Computed values

Compound, Space group, Theory, net magnetization [μ_B/atom]
cubic LiBeP, "F4̄3m, no. 216", HSE, 0.00
HfNiBi, F-43m, r2SCAN+rVV10, 0.00